Q: What does DFT-r2SCAN give for orthorhombic La$_2$GaSi$_3$ (No. 44)?
A: The plasma frequency is 4.22 eV, the rms Fermi velocity is 6.49 ×10⁵ m/s, the resistivity times mean free path is 18.8 ×10⁻¹⁶ Ω m², the lowest plasma frequency is 3.78 eV, the highest plasma frequency is 4.89 eV and the resistivity times mean free path along best axis is 14.7 ×10⁻¹⁶ Ω m².

Q: What does DFT-r2SCAN give for tetragonal Sr$_2$Au$_4$Sn$_3$Bi (No. 115)?
A: The plasma frequency is 4.32 eV, the rms Fermi velocity is 7.07 ×10⁵ m/s, the resistivity times mean free path is 19.7 ×10⁻¹⁶ Ω m², the lowest plasma frequency is 3.58 eV, the highest plasma frequency is 4.64 eV and the resistivity times mean free path along best axis is 17.1 ×10⁻¹⁶ Ω m².

Q: What does DFT-r2SCAN give for orthorhombic Sc$_6$IrPd$_5$ (No. 65)?
A: The plasma frequency is 5.53 eV, the rms Fermi velocity is 6.03 ×10⁵ m/s, the resistivity times mean free path is 9.94 ×10⁻¹⁶ Ω m², the lowest plasma frequency is 5.37 eV, the highest plasma frequency is 5.66 eV and the resistivity times mean free path along best axis is 9.29 ×10⁻¹⁶ Ω m².

Q: What does DFT-r2SCAN give for YRh2IrGa4 (R-3m)?
A: The plasma frequency is 4.36 eV, the rms Fermi velocity is 6.42 ×10⁵ m/s, the resistivity times mean free path is 17.5 ×10⁻¹⁶ Ω m², the lowest plasma frequency is 2.31 eV, the highest plasma frequency is 5.08 eV and the resistivity times mean free path along best axis is 13.2 ×10⁻¹⁶ Ω m².

Task: estimate the r²SCAN+rVV10 result for BaAgInBi2 (I-4m2).
Answer: plasma frequency 1.48 eV, rms Fermi velocity 5.69 ×10⁵ m/s, resistivity times mean free path 138 ×10⁻¹⁶ Ω m², lowest plasma frequency 1.13 eV, highest plasma frequency 2.00 eV and resistivity times mean free path along best axis 84.7 ×10⁻¹⁶ Ω m²

Q: What does DFT-r2SCAN give for hexagonal In$_{11}$Sn (No. 191)?
A: The plasma frequency is 8.20 eV, the rms Fermi velocity is 12.5 ×10⁵ m/s, the resistivity times mean free path is 9.56 ×10⁻¹⁶ Ω m², the lowest plasma frequency is 7.73 eV, the highest plasma frequency is 8.43 eV and the resistivity times mean free path along best axis is 9.32 ×10⁻¹⁶ Ω m².

Q: What does DFT-r2SCAN give for tetragonal Ca$_2$MgIn$_5$ (No. 139)?
A: The plasma frequency is 6.09 eV, the rms Fermi velocity is 9.48 ×10⁵ m/s, the resistivity times mean free path is 13.5 ×10⁻¹⁶ Ω m², the lowest plasma frequency is 5.70 eV, the highest plasma frequency is 6.28 eV and the resistivity times mean free path along best axis is 13.0 ×10⁻¹⁶ Ω m².

Task: estimate the DFT-r2SCAN result for monoclinic Ni$_8$Ga$_2$Sb (No. 12).
Answer: plasma frequency 4.20 eV, rms Fermi velocity 3.09 ×10⁵ m/s, resistivity times mean free path 9.58 ×10⁻¹⁶ Ω m², lowest plasma frequency 3.98 eV, highest plasma frequency 4.50 eV and resistivity times mean free path along best axis 8.66 ×10⁻¹⁶ Ω m²